First-principles data

With r2SCAN, we obtain for monoclinic Ta2W2Al11 [No. 12] an E_f of -0.27 eV atom⁻¹.

With HSE06, we obtain for tetragonal dilithium cyanamide [No. 139] a total magnetic moment per atom of 0.00 Bohr magnetons per atom.

In experiments on KBF4 (Pnma), the formation enthalpy is -1887 kJ/mol, or -3.26 eV/atom (single crystal, 298 K, reaction calorimetry). With PBEsol, we obtain for tetragonal potassium borofluoride [No. 121] an E_f of -3.04 eV atom⁻¹.

With r2SCAN, from the Fermi surface, we obtain for hexagonal CaNi2Pt3 [No. 191] an average plasma frequency ω_p of 3.72 eV.

Calculations on orthorhombic Ba2Cu3P4 [No. 72] with PBEsol, Reuss's bound at 300 K yield a Reuss lower bound on the bulk modulus at T = 300 K from GGA-PBEsol of 73.6 GPa.

Calculations on cubic MgPdIn [No. 216] (wavelength: 633, thickness: 10) with PBEsol yield a b* component in CIE L*a*b* color space of 26, a chroma in the L*a*b* color space of 28, a solar absorption efficiency of a flat surface of 18 %, a visible light transmittance of a film 10 nm thick of 53 %, a hyperbolic bandwidth of 0.00 eV and a reflectance difference between polarizations at 633 nm of 0 points.

With r2SCAN, we obtain for trigonal Zr2NH2 [No. 164] a phonon-limited resistivity along the most conductive direction at 300 K of 14.29 μΩ cm, a ratio of the largest to the smallest principal resistivity of 1.41, a phonon contribution to the resistivity at 77 K (Ziman formula, r2SCAN meta-GGA) of 1.71 μΩ cm, a r2SCAN phonon-limited TCR at 300 K of 0.43 % per K, a Drude mean free time of electrons at 300 K from the r2SCAN functional of 6.9 fs and an intraband plasma energy at the r2SCAN level of 6.33 eV.

With r2SCAN+rVV10, we obtain for rhombohedral calcium monouranate a lowest optical phonon frequency of 165 cm^-1, a highest optical phonon frequency for q → 0 including the nonanalytic term of 760 cm^-1 and a total hyperbolic bandwidth of 449 cm^-1.

With r2SCAN, we obtain for rhombohedral Ca2GaSi3 [No. 160] an atomic volume of 22.4 Å³/atom.

Calculations on orthorhombic NaGa5Ti2O12 [No. 55] with r2SCAN with independent particles and HSE06's gap, where absorption reaches 1 per μm yield a photon energy at α = 1 × 10⁴ cm⁻¹ of 4.67 eV.

Calculations on YTeCl [Pmmn] with r2SCAN+rVV10 yield an atomic volume of 32.9 Å³/atom.

With Boltzmann equation in PET-MAD (on a structure that the potential relaxed and DFT didn't), we obtain for MgSb2O6 [P-31m] (temperature: 300) a mean lattice thermal conductivity κ_L at 300 K (BTE, machine learning potential) of 12.10 W/m·K, a largest principal value of the lattice thermal conductivity tensor at 300 K (machine learning interatomic potential, phonon BTE) of 14.60 W/m·K, a lattice thermal conductivity along the least conductive direction at 300 K (BTE, machine-learned potential) of 7.00 W/m·K, a ratio of maximum to minimum directional lattice thermal conductivity at 300 K from the Boltzmann transport equation with a machine learning interatomic potential of 2.07, a κ_L,avg (300 K, isotopically pure, BTE, MLIP) of 12.20 W/m·K and a mean relative phonon linewidth at 300 K (BTE, machine-learning potential) of 1.3 %.

Calculations on monoclinic TaW2S6 [No. 8] with optB88-vdW yield an atomic volume of 18.7 Å³/atom.

Calculations on hexagonal Zr2N2Se [No. 194] with r2SCAN, of the electrons alone yield a refractive index (RI) of 3.058 and a refractive index anisotropy (Δn) of 0.088.

With r2SCAN, we obtain for LaThTaO6 [P-62c] a total magnetic moment per atom of 0.00 Bohr magnetons per atom.

Calculations on tetragonal LiRhSn4 [No. 140] with r2SCAN yield a solar absorption efficiency of a flat surface of 37 %, a LSPR quality factor −ε′/ε″ (λ = 250 nm) of 0.79, a reflectivity at 250 nm of 60 % and a visible light transmittance of a film 10 nm thick of 17 %.